First-principles data

According to HSE06, OsLi3O4(010) [C2/m] (t_film = 7.2 Å) (remark: not the ground state; doubtful: it includes the strain energy of another functional's geometry) has a surface energy of 0.98 J/m2.